Computed values

compound  symmetry  system  functional  remark  surface energy γ [J m⁻²]
Ru2Ir  Immm  (100) facet, film thickness 8.1 Å  DFT (PBE)  -  3.0
CoCu  P-6m2  (11-20) facet, film thickness 3.7 Å  vdW-DF-cx  doubtful: it includes the strain energy of another functional's geometry  2.6
ordered Mg0.8Zn0.2O  C2/m  (100) facet, film thickness 17.2 Å  MACE-MPA-0 (machine-learned potential)  -  2.5
TaNbC2  P4/mmm  (110) surface, 6.7 Å film  DFT (PBEsol)  -  1.8